formula; system; theory; remark; TS energy relative to separated reactants [eV]; activation energy Ea referenced to the adsorbed state [eV]
a-HfO2 with an OH site density of 6.7 sites/nm²; "reaction O-[C2H6ClSi]* + HfCl4 → O-HfCl3* + [C2H6ClSi]Cl at a full inhibitor layer of dichlorodimethylsilane (bound by SiMe2Cl2 + H* → SiC2H6Cl* + HCl; 3.3 per nm²), 1.19 nm² cell"; rev-vdW-DF2//r2SCAN+rVV10; "not checked against measurements; from a constrained structure, not a true saddle; one patch of a glass that a learned potential made"; 1.73; 2.29
clean W(110); "reaction [C8H18O3P]H* + Hf(NMe2)4 → [C8H18O3P]Hf(NMe2)3* + HNMe2 (Hf(NMe2)4 = tetrakis(dimethylamido)hafnium) at a full inhibitor layer of octylphosphonic acid (bound by OctPO3H2 → PC8H18O3* + ½ H2; 5.4 per nm²), 1.48 nm² cell"; rev-vdW-DF2//r2SCAN+rVV10; "not checked against measurements; from a constrained structure, not a true saddle"; 8.83; 9.37